First-principles data

Task: estimate the r2SCAN+rVV10 shifted to the HSE06 gap result for orthorhombic CdP2Rb2Sr (Pmc2_1).
Answer: static refractive index n(0) 2.75, electronic part of the relative permittivity (εel) 7.55, n at 589 nm 3.16, birefringence Δn at long wavelengths 0.068, birefringence value (Δn) at λ = 589 nm 0.047 and lowest photon energy with direct absorption coefficient α_dir ≥ 1 μm⁻¹ 1.33 eV

Q: What does r2SCAN+rVV10 shifted to the HSE06 gap give for orthorhombic C10H6Br2 (Pnma)?
A: The static refractive index n(0) is 2.05, the electronic part of the relative permittivity (εel) is 4.19, the n at 589 nm is 2.28, the birefringence Δn at long wavelengths is 0.547, the birefringence value (Δn) at λ = 589 nm is 0.765 and the lowest photon energy with direct absorption coefficient α_dir ≥ 1 μm⁻¹ is 2.27 eV.

Task: estimate the r2SCAN shifted to the HSE06 gap result for rhombohedral Ce2H4S (R-3m).
Answer: static refractive index n(0) 2.36, electronic part of the relative permittivity (εel) 5.55, n at 589 nm 2.50, birefringence Δn at long wavelengths 0.055, birefringence value (Δn) at λ = 589 nm 0.074 and lowest photon energy with direct absorption coefficient α_dir ≥ 1 μm⁻¹ 2.65 eV

Task: estimate the r2SCAN+rVV10 shifted to the HSE06 gap result for trigonal Cl6Cs2Th (P-3m1).
Answer: static refractive index n(0) 1.72, electronic part of the relative permittivity (εel) 2.95, n at 589 nm 1.74, birefringence Δn at long wavelengths 0.017, birefringence value (Δn) at λ = 589 nm 0.018 and Abbe value 44